Simulation summary

| crystal | space group | system | functional | remark | result |
|---|---|---|---|---|---|
| (110) face of Si with one Si–H bond per top-layer atom | - | ordered monolayer of the alkyne C12H5F17 (Si-H* + R-C≡CH → Si-CH=CHR*, R = 1H,1H,2H,2H-perfluorodecyl), 2.39 molecules per nm², 1 per cell | rev-vdW-DF2 | this kind of calculation missed its lab check; such tilts were far too large | chain tilt θt away from the perpendicular to the surface 54 deg |
| α-cristobalite SiO2(101) with 4.9 single silanols per nm² | - | band of the torsion of OH bonded to Si (mixed with the bend of MoH bonded to two N and O; the 2nd highest in wavenumber of 3 such; one mode per cell) at the reacting site after the step O-Mo(NMe2)3* → O-MoH(NMe2)2* + MeN=CH2 (earlier: Mo(NMe2)4 binds at O-H and loses NMe2 as HNMe2), 1.6 nm² cell | rev-vdW-DF2 | such values missed their lab check in r2SCAN+rVV10; the product may have lower forms | harmonic frequency 546 1/cm |
| short-circuited Pt(111)/wurtzite Al0.67Sc0.33N(0001)/Pt(111) capacitor | - | 8 cation planes thick, ordered alloy with zigzag chains of the rarer cation, fcc Pt strained to fit the film, abrupt single-domain model, with Al in place of the metal of the electrode's first plane at its top interface, polarized away from the top interface | HSE06 band edges on the r²SCAN+rVV10 line-up | this method missed its lab check; an electrode reconstructed | Φn (P pointing away from the interface) 2.50 eV; electron SBH at the interface on the head side of the polarization vector 2.53 eV; hole barrier Φh at the interface with negative bound polarization charge 1.74 eV; hole injection barrier at the electrode to which the polarization points 1.71 eV |
| BAs:Si (F-43m, [Si] = 2.3×10²¹ cm⁻³, 6.25% of the As sublattice) | - | periodic array of neutral dopants, at the undoped r2SCAN lattice, no spin-orbit coupling | r²SCAN | not checked against measurements | rigid-band Fermi energy measured downward from the valence band edge of the dopant-free host at matched hole density 0.596 eV; g(EF) of the undoped host in the rigid-band model at equal hole concentration 6.4e+21 per eV per cm³ |
| rutile TiO2 with 2 In for Ti and 1 W for Ti in 16 formula units | - | lowest arrangement found, stress-free, space group P1 | PBEsol | not checked against measurements; the rutile cell can't hold a distortion that may lower it | lowest optical phonon frequency at q = 0 (48-atom cell, no non-analytic correction) 61 1/cm; highest zone-centre optical phonon frequency in the 48-atom cell without LO-TO splitting 853 1/cm |
| monoclinic HfO2 | - | pair made of niobium replacing hafnium and an oxygen monovacancy, charge +1, on the O site with 4 Hf at 2.14 to 2.25 Å | r²SCAN | such values missed their lab check | O 1s binding energy shift from the defect-free crystal in the initial-state approximation, for one atom 3.1 Å from the defect centre (lower value of 2 site types at this distance) 0.21 eV; initial-state O 1s core-level binding energy shift relative to the pristine crystal for an atom 3.1 Å from the defect center (higher value of 2 inequivalent site types at that distance) 0.39 eV; O 1s binding energy shift relative to defect-free bulk in the initial-state approximation (single atom 3.3 Å from the defect centre) 0.26 eV; O 1s binding energy shift relative to defect-free bulk in the initial-state approximation (single atom 3.5 Å from the defect centre) 0.19 eV; O 1s binding energy shift relative to defect-free bulk in the initial-state approximation (single atom 3.8 Å from the defect centre) 0.18 eV |
| threefold-coordinated Si with back bonds to one Ge, one O and one Si near the interface of HfO2/SiO2 on Si-strained Si0.75Ge0.25(001) | - | 0.6 Å into the Si0.75Ge0.25 from interface 1, the upper (001) face of Si0.75Ge0.25 against SiO2, total charge -1, reaction: Si-H → bare Si + H in a nearby bond | HSE06 + transition-state theory with a kT/h prefactor | one path at one site in one model; the bonds that change differ from those named; this method missed its lab check | log10 of the ZPE-corrected reverse rate constant in s⁻¹ at 125 °C 7.4; log10 of the ZPE-corrected reverse rate constant in s⁻¹ at 400 °C 9.9 |
| ligand-exchange pathway from RuF5 + SiH(CH3)3 to RuHF4 + SiF(CH3)3 in the gas phase | - | - | r²SCAN-D4//ωB97X-D3(BJ) | not checked against measurements | H(TS) − H(separated reactants) at 298 K on the quartet path -99.7 kJ mol⁻¹ |
| AlClI2* → AlClI* + I* on Al/Cu-terminated η2-CuAl(001) (axes b < c < a) | - | - | r²SCAN+rVV10//rev-vdW-DF2 | this method puts whole depositions too far uphill | reaction energy with each species adsorbed separately 0.04 eV |
| thermal ALD of CuAl2 on Al/Cu-terminated θ-CuAl2(101) from Cu(hfac)(cod), then Al(CH3)3 | - | doses: 10 Pa for 2 s then 100 Pa for 10 s, with 5 s purges, cod: 1,5-cyclooctadiene, hfac: hexafluoroacetylacetonate | a mean-field microkinetic model on RPBE//rev-vdW-DF2 (worse than guessing on published processes) | this model missed its lab check; the precursor already loosens a ligand as it lands; the model has no sink for the precursor's carbon, so any that stays limits growth; saturation is unsure, as dense layers rebuild the surface; no growth of CuAl2, with solid C favoured; that may be false, as this functional puts deposition too far uphill; the co-reactant alone keeps depositing its own metal | net per-cycle Al growth at 300 °C 0.30 atoms/nm²; net per-cycle Cu growth at 300 °C 0.00 atoms/nm² |
| FeF3(01-12), fivefold site | - | reaction Fe(hfac)* + 2 F* → Fe vacancy + FeF2(hfac)(g) at a top Fe atom (originally bonded to 5 F), 1.33 nm² cell | r²SCAN+rVV10 | not checked against measurements | E_des of the etch product 4.98 eV |
| clean β-Si3N4(0001) surface | - | C atom (bonded to H and 2 C, and to Si of the surface) of intact adsorbed Ru(EtCp)2, coverage 0.67 per nm² | HSE06 ΔSCF on r²SCAN+rVV10 geometries | its lab check passed, but had no case like this; the surface is metastable, as it has a lower form; partly dissociated, with a bond stretched by over 18% | C 1s BE (vs. E_vac of the adsorbate-free surface, one-point calibration to experiment) 289.62 eV |
| interstitial O defect in the near-interface region of an amorphous HfO2/monolayer WS2 stack | - | 0.1 Å into the monolayer WS2 from interface 1, bonded to 1 S at charge 0, bonded to 1 H + 1 Hf at charge -2 | HSE06+D3(BJ) | one site in one model; a metastable level; this method missed its lab check | (0/-1) charge transition level above the VBM of monolayer WS2 1.94 eV; ε(0/-1) below the CBM of monolayer WS2 0.13 eV; 0/-1 trap level above the valence band edge of amorphous HfO2 3.20 eV; thermodynamic transition level (0/-1), energy below the conduction band minimum of amorphous HfO2 2.36 eV |
| SiH2I2* dissociation to SiH2I* + I* on the (100) face of Ni-terminated δ-Ni2Si, axes chosen so that b < a < c, carrying 5.7 Cl per nm² | - | 1.05 nm² cell | harmonic transition-state theory on r²SCAN+rVV10//rev-vdW-DF2 | the same calculation in rev-vdW-DF2 missed its lab check on clean surfaces' barriers; an adsorbed state may be short-lived; it may split as it lands | log10 of the forward rate constant in s⁻¹ at 200 °C 10.2; log10 of the forward rate constant in s⁻¹ at 300 °C 10.5; log10 of the forward rate constant in s⁻¹ at 400 °C 10.8 |
| gas-phase protolysis TaH3Cp2 + CH3SH → TaH3(CH3S)Cp + CpH | - | - | ωB97X-D3(BJ) | - | r(Ta–S) for the bond formed in the first product 2.34 angstrom; Ta–S Mayer bond order in the first product (new bond) 1.15; Hirshfeld stockholder charge on the first product's tantalum atom 0.28 e; H-C bond length in the second product (bond formed by the reaction) 1.11 angstrom; H-C Mayer BO (bond formed, product 2) 0.92 |
| rutile GeO2 | P42/mnm | Fe on Ge's site, charge 0, spin 1, about D2h symmetry, nucleus: O with 3 Ge at 1.88 to 1.91 Å, 3.93 Å from the atom with the most spin, mean of 8 alike | HSE06 | - | ¹⁷O principal hyperfine coupling constant (smallest in magnitude) -0.11 MHz; principal component of A(¹⁷O) with the second-largest magnitude -0.14 MHz; principal component of A(¹⁷O) with the largest absolute value -1.06 MHz; A_iso^core(¹⁷O) 0.11 MHz |
| Sn on Zr's site in amorphous ZrB2 | - | mean over sites | r²SCAN | not checked against measurements; a learned potential made the glass; some hops end in hardly any well; sites were chosen for an easy hop of the host's atom | migration barrier into a neighboring Zr vacancy 0.72 eV |
| gas-phase conversion of SiH2(OCH3)2 to SiH3OCH3 via protonolysis by H2 with release of CH3OH | - | - | PBE0-D3(BJ)//ωB97X-D3(BJ) | the same calculation in ωB97M-V missed its lab check on activation energies | ΔH‡(298 K) relative to separated reactants on the singlet surface 198.5 kJ mol⁻¹ |
| reaction Co(EtCp)2* → Co(EtCp)* + (EtCp)* on Si-terminated CoSi2(111) precovered with 16.1 Si per nm² | - | 1.49 nm² cell | RPBE//rev-vdW-DF2 | DFT didn't follow the whole path | activation energy (Ea) relative to the adsorbed reactant state 1.89 eV; ETS relative to the gas-phase reactant 1.50 eV |
| Ta4N5 | No. 87 | indium replacing tantalum, rich limits set by the pure elements or spontaneous vacancies, ignoring other compounds | RPBE on r²SCAN geometries | not checked against measurements | heat of solution of bulk indium at the Ta-rich limit 4.55 eV; heat of solution of bulk indium at the N-rich limit 2.78 eV |
| ordered Mg0.25Zn0.75Se | No. 215 | gold replacing magnesium, an ordered alloy | r²SCAN | the spin is unsure | number of unpaired electrons in the 0 charge state 1; number of unpaired electrons in the -1 charge state 0.0 |
| ordered Hf0.5Zr0.5O2 | No. 2 | palladium replacing hafnium, an ordered alloy | HSE06 | a further charge may be stable | q_max (stable charge states) 0.00 e; lowest thermodynamically stable charge state -4 e |
| amorphous phase of In-Ga-Zn-O with 2:1:2 cation stoichiometry | - | O atom (bonded to 2 In and 2 Zn; 2.67 Å from the defect) at an O vacancy (charge 0; the missing O was bonded to 2 In, 1 Ga and 1 Zn; nearest metals Zn at 1.5 Å, Ga at 1.6 Å, In at 2.7 Å, In at 2.7 Å and Zn at 3.2 Å) | r²SCAN | such values missed their lab check; a learned potential made the glass; the sign means little, as η is near 1 | ¹⁷O NMR quadrupolar coupling parameter C_Q -1.56 MHz; quadrupolar asymmetry parameter ηQ 0.96 |
| LiF(100) surface | - | ligand transfer F* + GaCl3 → Cl* + GaFCl2, which hands Cl to a top Li atom (originally bonded to 5 F), 1.18 nm² cell | HSE06-D3(BJ)//r²SCAN+rVV10 | not checked against measurements; the product has a lower form | reaction energy ΔE = E(separated products) − E(separated reactants) 2.21 eV |
| Ta2AlC | No. 194 | cadmium diffusion via vacancies, on Al's site, paired with a vacancy of Al | PBEsol on r²SCAN geometries | the same calculation in r2SCAN missed its lab check; diffusion in real samples may be far faster | equilibrium-vacancy diffusion activation energy with μ_Al set to bulk Al 3.74 eV |
| fluorinated α-Al2O3(0001), with 5.1 terminal F and 5.1 bridging F per nm² | - | recoil ejection of F from the surface, kick along the outward normal to the F atom, which has 3 F-Al bonds to the surface and lies 2.33 Å below the highest atom, 1.37 nm² cell at 0 K, one trajectory after a recoil of 14.99 eV | r²SCAN molecular dynamics | - | mag. moment on the F (atomic spheres, 45.65 fs) 0.48 μ_B; mag. moment on the F (atomic spheres, 58.72 fs) 0.58 μ_B; mag. moment on the F (atomic spheres, 71.16 fs) 0.60 μ_B |
| magnesium- and tungsten-codoped wurtzite AlN, with 6.25% and 2.08% of cation sites occupied, respectively | - | stress-free, one quasi-random Al44Mg3WN48 cell, uniform polarization reversal through the layered hexagonal structure | HSE06 on r²SCAN+rVV10 geometries | not checked against measurements | energy barrier for polarization reversal 177.4 meV per formula unit |
| amorphous In-Ga-Zn oxide (In:Ga:Zn = 2:2:1) | - | O atom (bonded to 1 In and 2 Ga; 2.16 Å from the defect) at interstitial H (charge -1; as a hydroxyl; nearest metals In at 2.6 Å, Ga at 2.7 Å, In at 2.8 Å, Ga at 2.8 Å and In at 2.8 Å) | r²SCAN | such values missed their lab check; a learned potential made the glass; metals trap two of the electrons, and in HSE06 such forms are almost never as stable as charge +1; includes a lasting rearrangement of the glass | ¹⁷O NMR quadrupolar coupling parameter C_Q -4.56 MHz; quadrupolar asymmetry parameter ηQ 0.71 |
| the reaction Al(C2H5)2F* → Al(C2H5)2* + F* on Al-terminated Ni2Al3(10-11) | - | - | harmonic transition-state theory on RPBE//rev-vdW-DF2 | - | log10 of the forward rate constant in s⁻¹ at 200 °C 6.3; log10 of the forward rate constant in s⁻¹ at 300 °C 7.4; log10 of the forward rate constant in s⁻¹ at 400 °C 8.1; log10 of the reverse reaction rate per site in s⁻¹ at unit coverages and 300 °C 8.6; log10 of the reaction probability per gas-surface collision at 300 °C -1.8 |
| HCOOH on GaN(0001) terminated by a 3:1 mix of OH and H2O on the top Ga atoms | - | coverage 0.95 per nm², intact | r²SCAN+rVV10 | the slab has an unscreened polarization field; the surface is metastable, as it has a lower form | shortest hydrogen bond (O-H···O), adsorbate H to acceptor 1.50 angstrom; largest change in O-H bond length on adsorption 0.066 angstrom; largest change in C-O bond length on adsorption -0.046 angstrom; largest change in C-H bond length on adsorption 0.001 angstrom |
| H/Si0.5Ge0.5(100)-(2×1) with two H per dimer, one on each atom | - | surface Si atom (bonded to H, Si and Ge, and to C of the adsorbate; 0.1 Å above the adsorbate-free surface's top heavy atom) beside reacted C2H2 (inserted into a surface Ge-Si bond), coverage 0.82 per nm² | PBEsol ΔSCF on r²SCAN+rVV10 geometries | one random arrangement of the alloy; other products may be lower | Si 2p3/2 BE (vs. E_vac of the adsorbate-free surface, one-point calibration to experiment) 104.36 eV; XPS chemical shift of Si 2p3/2 from the substrate component 0.28 eV |
| BHOC(CH3)(CHC(CH3)(O))* → acac* + BH* on Rh(100) | - | acac: acetylacetonate | harmonic transition-state theory on optB88-vdW//rev-vdW-DF2 | the same calculation in rev-vdW-DF2 missed its lab check on barriers; a bond is so stretched that an adsorbate may be little more than its pieces; a lower path, on which other bonds change too, may exist; the barrier may be far too high, as the path may not begin at the reactant's lowest pose; further bonds break past the saddle | log10 of the forward rate constant in s⁻¹ at 200 °C 4.7; log10 of the forward rate constant in s⁻¹ at 300 °C 6.3; log10 of the forward rate constant in s⁻¹ at 400 °C 7.5 |